Calculated properties

With DFT (PBEsol), we obtain for Pb5S4Se (I4/mmm) a C33 of 146.0 GPa, a C44 of 19.12 GPa, a Poisson's ratio νH in the Hill approximation of 0.267, a longitudinal sound speed in the polycrystalline material of 3.594 km s⁻¹, a vt (polycrystal) of 2.026 km s⁻¹ and an elastic Debye temperature θD of 225.8 K.
Calculations on the titanium molybdenum carbide Ti3MoC4 (No. 166) with DFT (PBEsol) yield a C33 of 532.8 GPa, a C44 of 219.0 GPa, a Poisson's ratio νH in the Hill approximation of 0.213, a longitudinal sound speed in the polycrystalline material of 9.720 km s⁻¹, a vt (polycrystal) of 5.867 km s⁻¹ and an elastic Debye temperature θD of 898.4 K.